Q: What does DFT-PBEsol give for LaYMn₂Al₆ (Fm3̄m)?
A: The longitudinal speed of sound in a polycrystal is 6.084 km/s, the transverse speed of sound in a polycrystal is 3.463 km/s and the elastic Debye temperature is 431.3 K.

Task: estimate the DFT-PBEsol result for NiPd₃Cu₂Sn₂ (Pmmm).
Answer: longitudinal speed of sound in a polycrystal 4.655 km/s, transverse speed of sound in a polycrystal 2.134 km/s and elastic Debye temperature 293.2 K

Q: What does DFT-PBEsol give for Ga₂AlAs₃ (C2)?
A: The longitudinal speed of sound in a polycrystal is 5.146 km/s, the transverse speed of sound in a polycrystal is 2.963 km/s and the elastic Debye temperature is 345.9 K.

Task: estimate the MACE-MPA-0 (machine-learned potential) result for In3GaAl4Sb7As (Pm).
Answer: longitudinal speed of sound in a polycrystal 3.960 km/s, transverse speed of sound in a polycrystal 2.125 km/s and elastic Debye temperature 224.3 K

Q: What does DFT-PBEsol give for HfZrTi₂As₂ (Cmcm)?
A: The longitudinal speed of sound in a polycrystal is 5.498 km/s, the transverse speed of sound in a polycrystal is 3.015 km/s and the elastic Debye temperature is 389.1 K.

Task: estimate the DFT-r2SCAN result for EuAuZn₂Ge (Fmm2).
Answer: longitudinal speed of sound in a polycrystal 3.716 km/s, transverse speed of sound in a polycrystal 1.978 km/s and elastic Debye temperature 243.1 K

Q: What does MACE-MPA-0 (machine-learned potential) give for In₂GaAl₂B₃P₈ (P222)?
A: The longitudinal speed of sound in a polycrystal is 6.094 km/s, the transverse speed of sound in a polycrystal is 3.196 km/s and the elastic Debye temperature is 403.8 K.

Task: estimate the DFT-PBEsol result for MnAu₂Sn₆ (Immm).
Answer: longitudinal speed of sound in a polycrystal 3.089 km/s, transverse speed of sound in a polycrystal 1.203 km/s and elastic Debye temperature 141.8 K

Task: estimate the optB88-vdW result for Li₂AgI₃ (Cmc2₁).
Answer: longitudinal speed of sound in a polycrystal 2.387 km/s, transverse speed of sound in a polycrystal 0.939 km/s and elastic Debye temperature 97.57 K

Q: What does DFT-PBEsol give for Be₂Si₂AsP₃ (C2)?
A: The longitudinal speed of sound in a polycrystal is 7.890 km/s, the transverse speed of sound in a polycrystal is 4.764 km/s and the elastic Debye temperature is 608.4 K.

Task: estimate the DFT-PBEsol result for Ti₆CoRu₇Al₂ (C2).
Answer: longitudinal speed of sound in a polycrystal 6.742 km/s, transverse speed of sound in a polycrystal 3.705 km/s and elastic Debye temperature 513.7 K

Q: What does DFT-r2SCAN give for AlIn₂As₃ (Cmc2₁)?
A: The longitudinal speed of sound in a polycrystal is 4.617 km/s, the transverse speed of sound in a polycrystal is 2.560 km/s and the elastic Debye temperature is 285.1 K.

Task: estimate the DFT-PBEsol result for Ti₁₅In₆BiAs₂ (Fmmm).
Answer: longitudinal speed of sound in a polycrystal 5.254 km/s, transverse speed of sound in a polycrystal 2.850 km/s and elastic Debye temperature 366.1 K

Q: What does PET-MAD-S 1.6 (machine-learned potential) give for Ca₃ZnN (Pm3̄m)?
A: The longitudinal speed of sound in a polycrystal is 5.383 km/s, the transverse speed of sound in a polycrystal is 3.130 km/s and the elastic Debye temperature is 364.6 K.

Q: What does DFT-PBEsol give for Ga₄B₂N₄AsP (Cm)?
A: The longitudinal speed of sound in a polycrystal is 7.529 km/s, the transverse speed of sound in a polycrystal is 4.398 km/s and the elastic Debye temperature is 637.5 K.

Q: What does MACE-MPA-0 (machine-learned potential) give for Cr₂Pt₆B (Fm3̄m)?
A: The longitudinal speed of sound in a polycrystal is 4.224 km/s, the transverse speed of sound in a polycrystal is 1.812 km/s and the elastic Debye temperature is 248.7 K.

Q: What does DFT-HSE06 give for Ta₄ReWMn₂ (Pmm2)?
A: The longitudinal speed of sound in a polycrystal is 5.245 km/s, the transverse speed of sound in a polycrystal is 2.905 km/s and the elastic Debye temperature is 387.5 K.

Q: What does DFT-r2SCAN give for Na₂Li₂NpO₅ (Cm)?
A: The longitudinal speed of sound in a polycrystal is 4.635 km/s, the transverse speed of sound in a polycrystal is 2.662 km/s and the elastic Debye temperature is 389.4 K.

Q: What does PET-OMAD-S (machine-learned potential) give for VRu₂Zn (Immm)?
A: The longitudinal speed of sound in a polycrystal is 5.953 km/s, the transverse speed of sound in a polycrystal is 3.034 km/s and the elastic Debye temperature is 430.1 K.

Task: estimate the optPBE-vdW result for Be₃ZnTe₂S₂ (Cmm2).
Answer: longitudinal speed of sound in a polycrystal 5.253 km/s, transverse speed of sound in a polycrystal 3.065 km/s and elastic Debye temperature 371.9 K

Q: What does DFT-r2SCAN give for Y5Rh2O12 (C2/m)?
A: The longitudinal speed of sound in a polycrystal is 6.766 km/s, the transverse speed of sound in a polycrystal is 3.537 km/s and the elastic Debye temperature is 500.0 K.

Q: What does DFT-PBEsol give for Ir₆Rh₆Ti₃Al (Fmm2)?
A: The longitudinal speed of sound in a polycrystal is 5.765 km/s, the transverse speed of sound in a polycrystal is 3.179 km/s and the elastic Debye temperature is 439.2 K.

Q: What does DFT-PBEsol give for CuRu2PtZn (C2/c)?
A: The longitudinal speed of sound in a polycrystal is 5.123 km/s, the transverse speed of sound in a polycrystal is 2.486 km/s and the elastic Debye temperature is 350.4 K.

Q: What does DFT-PBEsol give for Hf₅ZrAlAs₂ (Amm2)?
A: The longitudinal speed of sound in a polycrystal is 4.543 km/s, the transverse speed of sound in a polycrystal is 2.527 km/s and the elastic Debye temperature is 313.1 K.